DFT results

r2SCANh run on CuCoO(PO4) [C2/c] finished: calculated electronic band gap = 2.1 eV
r2SCAN run on Y-Sc-Ni compound Y11Sc2Ni6 [No. 8] finished: total magnetic moment per atom = 0.1 Bohr magnetons per atom
PBE0 run on KF2 (potassium fluoride) [No. 139] finished: formation energy = -1.9 eV atom⁻¹
r2SCAN+U run on Li5V2Si2O10 [No. 25] finished: cell volume per atom = 10 Å3/atom